Cl⁻ + InCl₂(AsH₃)⁺ ion-pair channel of gas-phase InCl₃(AsH₃) under electron impact; r²SCAN-D4//ωB97X-D3(BJ) (remark: not checked against measurements); thermochemical threshold energy at 0 K: 7.37 eV
F at the Σ5 (210)[001] symmetric tilt grain boundary of Ir (fcc), on Ir sites, solute coverage 3.03 atoms/nm²; r2SCAN meta-GGA (remark: the solute changed the boundary's structure); shortest F-Ir distance: 2.03 Å; Bader charge of the F solute: -0.66 e; expansion normal to the boundary, relative to the clean one: -0.15 Å
m-hafnium dioxide, nearest-neighbor Hᵢ–F_O pair, charge +1, spin 1/2, on the O site with 3 Hf at a mean 2.08 Å, about C1 symmetry, nucleus: Hf with 7 O at 2.03 to 2.29 Å, 3.53 Å from the atom with the most spin; HSE06 hybrid DFT (remark: this charge is never the stable one); net spin on the atom (in its Voronoi cell): 0.012 electrons; net d spin on the atom (in its PAW sphere): 0.012 electrons
titanium(IV) carbide (space group Fm3̄m, No. 225), Mg impurity, chemical potentials bounded by the elemental phases or spontaneous vacancy formation, competing compounds not considered; RPBE on r²SCAN geometries (remark: not checked against measurements); equilibrium activation energy of diffusion as an interstitial, from its most stable site (Ti-rich): 6.18 eV; equilibrium activation energy of diffusion as an interstitial, from its most stable site (C-rich): 6.68 eV
gallium zinc oxide (amorphous, 1 Ga per 5 Zn), O atom (neighbours Zn at 1.87 Å (which has 2 O), Zn at 2.01 Å (4 O), Zn at 2.05 Å (4 O), Zn at 2.12 Å (4 O); 3.01 Å from the defect) at an O vacancy (charge +1; the missing O was bonded to 4 Zn; nearest metals Zn at 1.7 Å, Zn at 1.9 Å, Zn at 2.1 Å, Zn at 2.5 Å and Zn at 3.4 Å); r2SCAN meta-GGA (remark: a learned potential made the glass; this form is never the stable one in HSE06); net s spin on the atom (in its PAW sphere): 0.002 electrons; net p spin on the atom (in its PAW sphere): 0.047 electrons
gaseous trifluoroiodomethane (CF3I), F atom (bonded to C; one of 3 alike), molecule in vacuo; HSE06 ΔSCF on r²SCAN+rVV10 geometries; core-level F 1s binding energy (from the vacuum level, calibrated to one measured line): 694.54 eV; core-level F 1s binding-energy shift (relative to F bonded to H in gaseous HF): 0.22 eV
cubic indium monophosphide (space group F4̄3m, No. 216), Liᵢ, q = +1, without phonon-carrier scattering; r²SCAN + T-matrix and Boltzmann transport (remark: this method missed its lab check on dopants that give free carriers; the defect's scattering is probably a little low); threshold defect concentration (lowering the lattice thermal conductivity at 300 K by 10%): 1.7e+19 cm⁻³; threshold defect concentration (lowering the lattice thermal conductivity at 300 K by 50%): 2.6e+20 cm⁻³
gas-phase dissociative electron attachment e⁻ + 4-MeC6H4NH2 → C7H8N⁻ (SMILES Cc1ccc([NH])cc1) + H, parent molecule: 4-methylaniline; ωB97M-V//ωB97X-D3(BJ) (remark: not checked against measurements); thermochemical threshold energy at 0 K: 2.39 eV